Simulation summary

1. amorphous Ti₀.₃₈Nb₀.₂₉Si₀.₁₇Al₀.₁₆O₂.₀₆₅: r2SCAN+rVV10 (remark: a learned potential made the glass; this method failed its lab check; its conductivities tend to be low) thermal conductivity at 600 K from Allen-Feldman theory 1.14 W/m·K
2. amorphous Ga₀.₃₈In₀.₃₄Zn₀.₂₈O₁.₃₆: r2SCAN+rVV10 (remark: a learned potential made the glass; this method failed its lab check; its conductivities tend to be low) thermal conductivity at 600 K from Allen-Feldman theory 0.833 W/m·K
3. amorphous As₃₃Ge₃₂Se₃₅: r2SCAN+rVV10 (remark: a learned potential made the glass; this method failed its lab check; its conductivities tend to be low) thermal conductivity at 600 K from Allen-Feldman theory 0.186 W/m·K
4. amorphous In₀.₆₈Ga₀.₃₂O₁.₅: r2SCAN+rVV10 (remark: a learned potential made the glass; this method failed its lab check; its conductivities tend to be low) thermal conductivity at 600 K from Allen-Feldman theory 0.856 W/m·K
5. amorphous Si63P25Y12 oxide: r2SCAN+rVV10 (remark: a learned potential made the glass; this method failed its lab check; its conductivities tend to be low) thermal conductivity at 100 K from Allen-Feldman theory 0.405 W/m·K, thermal conductivity at 150 K from Allen-Feldman theory 0.544 W/m·K, thermal conductivity at 200 K from Allen-Feldman theory 0.638 W/m·K, thermal conductivity at 250 K from Allen-Feldman theory 0.707 W/m·K, thermal conductivity at 400 K from Allen-Feldman theory 0.832 W/m·K, thermal conductivity at 500 K from Allen-Feldman theory 0.879 W/m·K
6. amorphous In₀.₈₂Zn₀.₁₂W₀.₀₆O₁.₅₃: r2SCAN+rVV10 (remark: a learned potential made the glass; this method failed its lab check; its conductivities tend to be low) thermal conductivity at 600 K from Allen-Feldman theory 0.844 W/m·K
7. amorphous La₀.₅₁Al₀.₃₄Zr₀.₁₅OxNy (N/(N+O) = 0.16): r2SCAN+rVV10 (remark: a learned potential made the glass; this method failed its lab check; its conductivities tend to be low) thermal conductivity at 100 K from Allen-Feldman theory 0.380 W/m·K, thermal conductivity at 150 K from Allen-Feldman theory 0.522 W/m·K, thermal conductivity at 200 K from Allen-Feldman theory 0.622 W/m·K, thermal conductivity at 250 K from Allen-Feldman theory 0.692 W/m·K, thermal conductivity at 400 K from Allen-Feldman theory 0.800 W/m·K, thermal conductivity at 500 K from Allen-Feldman theory 0.833 W/m·K
8. amorphous Sn₀.₅₈Ga₀.₃W₀.₁₂O₁.₉₇: r2SCAN+rVV10 (remark: a learned potential made the glass; this method failed its lab check; its conductivities tend to be low) thermal conductivity at 600 K from Allen-Feldman theory 0.894 W/m·K
9. amorphous Ta₀.₅₇Hf₀.₃₆Si₀.₀₇O₂.₂₈₅: r2SCAN+rVV10 (remark: a learned potential made the glass; this method failed its lab check; its conductivities tend to be low) thermal conductivity at 600 K from Allen-Feldman theory 0.812 W/m·K
10. amorphous Si49C40N11 at 2.613 g/cm³: r2SCAN+rVV10 (remark: a learned potential made the glass; the glass is under strong stress; this method failed its lab check; its conductivities tend to be low) thermal conductivity at 600 K from Allen-Feldman theory 1.51 W/m·K
11. amorphous Ge₃₄S₁₀Se₃₀Te₂₆: r2SCAN+rVV10 (remark: a learned potential made the glass; this method failed its lab check; its conductivities tend to be low) thermal conductivity at 600 K from Allen-Feldman theory 0.145 W/m·K
12. amorphous Ge₃₂Se₂₈Te₄₀: r2SCAN+rVV10 (remark: a learned potential made the glass; this method failed its lab check; its conductivities tend to be low) thermal conductivity at 600 K from Allen-Feldman theory 0.133 W/m·K
13. amorphous La₀.₆₃Ti₀.₃₇O₁.₆₈₅: r2SCAN+rVV10 (remark: a learned potential made the glass; this method failed its lab check; its conductivities tend to be low) thermal conductivity at 600 K from Allen-Feldman theory 0.885 W/m·K
14. amorphous Ge₁₇Sb₁₁Te₇₂: r2SCAN+rVV10 (remark: a learned potential made the glass; this method failed its lab check; its conductivities tend to be low) thermal conductivity at 600 K from Allen-Feldman theory 0.133 W/m·K
15. amorphous Hf₀.₆₇Nb₀.₃₃O₂.₁₆₅: r2SCAN+rVV10 (remark: a learned potential made the glass; this method failed its lab check; its conductivities tend to be low) thermal conductivity at 100 K from Allen-Feldman theory 0.394 W/m·K, thermal conductivity at 150 K from Allen-Feldman theory 0.547 W/m·K, thermal conductivity at 200 K from Allen-Feldman theory 0.664 W/m·K, thermal conductivity at 250 K from Allen-Feldman theory 0.751 W/m·K, thermal conductivity at 400 K from Allen-Feldman theory 0.896 W/m·K, thermal conductivity at 500 K from Allen-Feldman theory 0.943 W/m·K
16. amorphous Hf₀.₅Mg₀.₂₈Zr₀.₂₂O₁.₇₂: r2SCAN+rVV10 (remark: a learned potential made the glass; this method failed its lab check; its conductivities tend to be low) thermal conductivity at 100 K from Allen-Feldman theory 0.411 W/m·K, thermal conductivity at 150 K from Allen-Feldman theory 0.588 W/m·K, thermal conductivity at 200 K from Allen-Feldman theory 0.721 W/m·K, thermal conductivity at 250 K from Allen-Feldman theory 0.816 W/m·K, thermal conductivity at 400 K from Allen-Feldman theory 0.966 W/m·K, thermal conductivity at 500 K from Allen-Feldman theory 1.01 W/m·K
17. amorphous Sn₀.₈Si₀.₁₂Zn₀.₀₈O₁.₉₂: r2SCAN+rVV10 (remark: a learned potential made the glass; this method failed its lab check; its conductivities tend to be low) thermal conductivity at 600 K from Allen-Feldman theory 0.843 W/m·K
18. amorphous Si₀.₆₃La₀.₃₇OxNy (N/(N+O) = 0.6): r2SCAN+rVV10 (remark: a learned potential made the glass; this method failed its lab check; its conductivities tend to be low) thermal conductivity at 600 K from Allen-Feldman theory 0.891 W/m·K
19. amorphous Al94Si6 oxynitride with 28% N: r2SCAN+rVV10 (remark: a learned potential made the glass; this method failed its lab check; its conductivities tend to be low) thermal conductivity at 600 K from Allen-Feldman theory 1.85 W/m·K
20. amorphous Nb₀.₄₃Ta₀.₃Ti₀.₂₇O₂.₃₆₅: r2SCAN+rVV10 (remark: a learned potential made the glass; this method failed its lab check; its conductivities tend to be low) thermal conductivity at 100 K from Allen-Feldman theory 0.387 W/m·K, thermal conductivity at 150 K from Allen-Feldman theory 0.531 W/m·K, thermal conductivity at 200 K from Allen-Feldman theory 0.634 W/m·K, thermal conductivity at 250 K from Allen-Feldman theory 0.708 W/m·K, thermal conductivity at 400 K from Allen-Feldman theory 0.834 W/m·K, thermal conductivity at 500 K from Allen-Feldman theory 0.875 W/m·K
21. amorphous Al₀.₄Si₀.₄Ca₀.₂O₁.₆: r2SCAN+rVV10 (remark: a learned potential made the glass; this method failed its lab check; its conductivities tend to be low) thermal conductivity at 100 K from Allen-Feldman theory 0.465 W/m·K, thermal conductivity at 150 K from Allen-Feldman theory 0.658 W/m·K, thermal conductivity at 200 K from Allen-Feldman theory 0.793 W/m·K, thermal conductivity at 250 K from Allen-Feldman theory 0.889 W/m·K, thermal conductivity at 400 K from Allen-Feldman theory 1.05 W/m·K, thermal conductivity at 500 K from Allen-Feldman theory 1.11 W/m·K
22. amorphous Ta64Zr20Ti16 oxide: r2SCAN+rVV10 (remark: a learned potential made the glass; this method failed its lab check; its conductivities tend to be low) thermal conductivity at 600 K from Allen-Feldman theory 0.916 W/m·K
23. amorphous Si₀.₅₆Zr₀.₂₄Al₀.₂OxNy (N/(N+O) = 0.1): r2SCAN+rVV10 (remark: a learned potential made the glass; this method failed its lab check; its conductivities tend to be low) thermal conductivity at 100 K from Allen-Feldman theory 0.414 W/m·K, thermal conductivity at 150 K from Allen-Feldman theory 0.583 W/m·K, thermal conductivity at 200 K from Allen-Feldman theory 0.702 W/m·K, thermal conductivity at 250 K from Allen-Feldman theory 0.789 W/m·K, thermal conductivity at 400 K from Allen-Feldman theory 0.943 W/m·K, thermal conductivity at 500 K from Allen-Feldman theory 0.997 W/m·K
24. amorphous Hf49Si26La25 oxide: r2SCAN+rVV10 (remark: a learned potential made the glass; this method failed its lab check; its conductivities tend to be low) thermal conductivity at 100 K from Allen-Feldman theory 0.354 W/m·K, thermal conductivity at 150 K from Allen-Feldman theory 0.474 W/m·K, thermal conductivity at 200 K from Allen-Feldman theory 0.561 W/m·K, thermal conductivity at 250 K from Allen-Feldman theory 0.624 W/m·K, thermal conductivity at 400 K from Allen-Feldman theory 0.727 W/m·K, thermal conductivity at 500 K from Allen-Feldman theory 0.760 W/m·K
25. amorphous Al₀.₆₄Sr₀.₂₇Si₀.₀₉O₁.₄₁: r2SCAN+rVV10 (remark: a learned potential made the glass; this method failed its lab check; its conductivities tend to be low) thermal conductivity at 100 K from Allen-Feldman theory 0.418 W/m·K, thermal conductivity at 150 K from Allen-Feldman theory 0.593 W/m·K, thermal conductivity at 200 K from Allen-Feldman theory 0.718 W/m·K, thermal conductivity at 250 K from Allen-Feldman theory 0.807 W/m·K, thermal conductivity at 400 K from Allen-Feldman theory 0.955 W/m·K, thermal conductivity at 500 K from Allen-Feldman theory 1.00 W/m·K
26. amorphous Al₀.₇₃Si₀.₂₂Ba₀.₀₅O₁.₅₈₅: r2SCAN+rVV10 (remark: a learned potential made the glass; this method failed its lab check; its conductivities tend to be low) thermal conductivity at 100 K from Allen-Feldman theory 0.486 W/m·K, thermal conductivity at 150 K from Allen-Feldman theory 0.737 W/m·K, thermal conductivity at 200 K from Allen-Feldman theory 0.925 W/m·K, thermal conductivity at 250 K from Allen-Feldman theory 1.06 W/m·K, thermal conductivity at 400 K from Allen-Feldman theory 1.29 W/m·K, thermal conductivity at 500 K from Allen-Feldman theory 1.37 W/m·K
27. amorphous Ge₃₃Se₃₂Te₃₅: r2SCAN+rVV10 (remark: a learned potential made the glass; this method failed its lab check; its conductivities tend to be low) thermal conductivity at 100 K from Allen-Feldman theory 0.125 W/m·K, thermal conductivity at 150 K from Allen-Feldman theory 0.130 W/m·K, thermal conductivity at 200 K from Allen-Feldman theory 0.133 W/m·K, thermal conductivity at 250 K from Allen-Feldman theory 0.134 W/m·K, thermal conductivity at 400 K from Allen-Feldman theory 0.136 W/m·K, thermal conductivity at 500 K from Allen-Feldman theory 0.136 W/m·K
28. amorphous In₀.₃₈Sn₀.₃₄W₀.₁₈Si₀.₁O₁.₉₉: r2SCAN+rVV10 (remark: a learned potential made the glass; this method failed its lab check; its conductivities tend to be low) thermal conductivity at 100 K from Allen-Feldman theory 0.364 W/m·K, thermal conductivity at 150 K from Allen-Feldman theory 0.473 W/m·K, thermal conductivity at 200 K from Allen-Feldman theory 0.546 W/m·K, thermal conductivity at 250 K from Allen-Feldman theory 0.597 W/m·K, thermal conductivity at 400 K from Allen-Feldman theory 0.678 W/m·K, thermal conductivity at 500 K from Allen-Feldman theory 0.704 W/m·K
29. amorphous Ta80Y14Al6 oxide: r2SCAN+rVV10 (remark: a learned potential made the glass; this method failed its lab check; its conductivities tend to be low) thermal conductivity at 100 K from Allen-Feldman theory 0.355 W/m·K, thermal conductivity at 150 K from Allen-Feldman theory 0.479 W/m·K, thermal conductivity at 200 K from Allen-Feldman theory 0.569 W/m·K, thermal conductivity at 250 K from Allen-Feldman theory 0.635 W/m·K, thermal conductivity at 400 K from Allen-Feldman theory 0.750 W/m·K, thermal conductivity at 500 K from Allen-Feldman theory 0.788 W/m·K
30. amorphous Sb₃₉Te₆₁: r2SCAN+rVV10 (remark: a learned potential made the glass; this method failed its lab check; its conductivities tend to be low) thermal conductivity at 600 K from Allen-Feldman theory 0.163 W/m·K
31. amorphous Ge6Se94: r2SCAN+rVV10 (remark: a learned potential made the glass; this method failed its lab check; its conductivities tend to be low) thermal conductivity at 600 K from Allen-Feldman theory 0.128 W/m·K
32. amorphous In₀.₆₂Sn₀.₂₄W₀.₁₄O₁.₈₃: r2SCAN+rVV10 (remark: a learned potential made the glass; this method failed its lab check; its conductivities tend to be low) thermal conductivity at 600 K from Allen-Feldman theory 0.830 W/m·K